First-principles data

Compound; Case; Theory; Remark; log10 of the equilibrium fractional coverage by the intact molecule at 250 °C, ignoring reactions
methylated amorphous SiO2 (a model of SiOCH), with 2.8 Si-CH3 and 1.4 OH per nm²; "(ethylcyclopentadienyl)(pyrrolyl)ruthenium adsorbed on a full inhibitor layer of acetic acid (bound by AcOH + OH* → C2H3O2* + H2O; 0.7 per nm²), 1.45 nm² cell, gas at 10 Pa"; transition-state theory on HSE06-D3(BJ)//r²SCAN+rVV10; "not checked against measurements; one patch of a glass that a learned potential made; the slab may have a lower form; with estimated vibrations"; -7.6